Calculated properties

| Compound | Space group | Case | Functional | Remark | Result |
|---|---|---|---|---|---|
| RuIrNi2Al4 | Pmm2 | - | DFT-PBEsol | - | lowest Γ-point phonon frequency excluding acoustic modes (imaginary reported as negative) 94.47 cm⁻¹ |
| Zr4InGa | C2/m | - | PET-OMat-S (machine-learned potential) | - | lowest Γ-point phonon frequency excluding acoustic modes (imaginary reported as negative) 63.42 cm⁻¹ |
| Ba2LaNbO6 | R-3 | -1.6% biaxial strain in the (0001) plane | DFT-PBEsol | - | lowest Γ-point phonon frequency excluding acoustic modes (imaginary reported as negative) -55.13 cm⁻¹; average high-frequency dielectric constant 4.938; static refractive index n(0) averaged over directions 2.222; extraordinary minus ordinary refractive index -0.028 |
| hcp gold | P63/mmc | - | DFT-r2SCAN | - | lowest Γ-point phonon frequency excluding acoustic modes (imaginary reported as negative) 33.76 cm⁻¹ |
| La3MgN | P4/mmm | - | PET-OMat-S (machine-learned potential) | - | lowest Γ-point phonon frequency excluding acoustic modes (imaginary reported as negative) 72.24 cm⁻¹ |
| Fr2CdH4 | I4/mmm | fixed Fr2MgH4 cell | SOGGA | - | lowest Γ-point phonon frequency excluding acoustic modes (imaginary reported as negative) 50.95 cm⁻¹; average high-frequency dielectric constant 5.583; static refractive index n(0) averaged over directions 2.363; extraordinary minus ordinary refractive index -0.235 |
| Ca3Sb2S4Te2 | R-3m | +1.5% biaxial strain parallel to (0001) | r2SCAN+D3(BJ) | - | lowest Γ-point phonon frequency excluding acoustic modes (imaginary reported as negative) 24.42 cm⁻¹ |
| La3Mg2Ga | P-3m1 | on the lattice of La3In2Ga | DFT-HSE06 | - | lowest Γ-point phonon frequency excluding acoustic modes (imaginary reported as negative) 57.10 cm⁻¹ |
| CdO | Fm-3m | +1.6% biaxial strain in the (001) plane | DFT-r2SCAN | - | lowest Γ-point phonon frequency excluding acoustic modes (imaginary reported as negative) 220.2 cm⁻¹ |
| Zn2SeTe | R-3m | - | DFT-r2SCAN | - | lowest Γ-point phonon frequency excluding acoustic modes (imaginary reported as negative) -25.01 cm⁻¹ |
| In2Ga2AsSbP2 | Pm | external pressure of 2 GPa | DFT-r2SCAN | - | lowest Γ-point phonon frequency excluding acoustic modes (imaginary reported as negative) 45.24 cm⁻¹ |
| BaPtInSn2 | Imm2 | - | SG4 | - | lowest Γ-point phonon frequency excluding acoustic modes (imaginary reported as negative) 50.43 cm⁻¹ |
| ZrHf2SSe5 | P3m1 | fixed ZrPt2SSe5 cell | rVV10 | - | lowest Γ-point phonon frequency excluding acoustic modes (imaginary reported as negative) 36.34 cm⁻¹ |
| InAlPSb | R3m | +1.2% uniaxial strain along [1-100] | DFT-r2SCAN | - | lowest Γ-point phonon frequency excluding acoustic modes (imaginary reported as negative) 33.04 cm⁻¹ |
| SeOF2 (seleninyl fluoride) | Pca21 | external pressure of 4 GPa | rVV10 | - | lowest Γ-point phonon frequency excluding acoustic modes (imaginary reported as negative) 37.78 cm⁻¹ |
| Rb3AlGa2O6 | C2/m | - | DFT-r2SCAN | - | lowest Γ-point phonon frequency excluding acoustic modes (imaginary reported as negative) 74.33 cm⁻¹; average high-frequency dielectric constant 3.564; static refractive index n(0) averaged over directions 1.888 |
| L10 NiFe | P4/mmm | uniaxially strained by +3% along [100], zero transverse strain | optPBE-vdW | - | lowest Γ-point phonon frequency excluding acoustic modes (imaginary reported as negative) 185.8 cm⁻¹ |
| CdBe3S3Se | Pmm2 | uniaxially strained by +3% along [100], zero transverse strain | DFT (LDA) | - | lowest Γ-point phonon frequency excluding acoustic modes (imaginary reported as negative) 70.99 cm⁻¹ |
| Ti2CuGe | P4/mmm | +0.5% biaxial strain in the (001) plane | PET-OMat-S (machine-learned potential) | - | lowest Γ-point phonon frequency excluding acoustic modes (imaginary reported as negative) 118.8 cm⁻¹ |
| K2ZnGeCl6 | R3 | +3% biaxial strain in the (10-10) plane, other dimensions held | DFT-HSE06 | - | lowest Γ-point phonon frequency excluding acoustic modes (imaginary reported as negative) 33.59 cm⁻¹ |
| C38-type manganese aluminum germanide | - | external pressure of 10 GPa | DFT-PBEsol | - | lowest Γ-point phonon frequency excluding acoustic modes (imaginary reported as negative) 134.8 cm⁻¹ |
| CoB | Cmcm | - | DFT-HSE06 | - | lowest Γ-point phonon frequency excluding acoustic modes (imaginary reported as negative) 161.2 cm⁻¹ |
| Cs4OI2 | I4/mmm | - | PET-OMAD-S (machine-learned potential) | - | lowest Γ-point phonon frequency excluding acoustic modes (imaginary reported as negative) 26.28 cm⁻¹ |
| Mn2CoGe | F-43m | -2% biaxial strain parallel to (001) | DFT-r2SCAN | doubtful: the run may have ended in a false, metastable or unconverged electronic or spin state | lowest Γ-point phonon frequency excluding acoustic modes (imaginary reported as negative) 155.1 cm⁻¹ |